ωB97M-V//r²SCAN+rVV10 run on SiH₃(NiPr₂) on the bare Y₂O₃(111) surface, bixbyite structure, intact molecule, surface coverage 0.52 nm^-2 (remark: not checked against measurements) finished: E_slab+ads − E_slab − E_ads,free = -1.86 eV
HSE06-D3//r²SCAN+rVV10 run on SiH₂Cl₂ on Si₀.₅Ge₀.₅(100)-(2×1):H, one H on every dimer atom, intact molecule, surface coverage 0.82 nm^-2 (remark: not checked against measurements; one random arrangement of the alloy) finished: E_slab+ads − E_slab − E_ads,free = -0.45 eV